Calculated properties

Compound & System & Functional & Initial length of the Cl–Si bond to the surface [Å] & q$_{Bader}$ of the kicked Cl (before the kick) [e] \\
\hline
Si(100)-(2×1), with one H on each dimer atom, then modified (added HCl: 3.4 per nm²) & recoil ejection of Cl from the surface, kick along the outward normal to the Cl atom, which has 1 Cl-Si bond to the surface and is outermost, 1.18 nm² cell at 0 K & r2SCAN & 2.05 & -0.73 \\